WC-type NbN (No. 187) (shear strain of +4.5% between the [0001] and [11-20] directions) was studied in TASK, where its average DOS within approximately ±0.2 eV of the Fermi level equals 0.080 states/eV per atom. VNbMoMn (No. 131) (cell parameters taken from VWMoMn) was studied in rVV10, where its average DOS within approximately ±0.2 eV of the Fermi level equals 0.667 states/eV per atom and its maximum local spin moment equals 0.000 μB.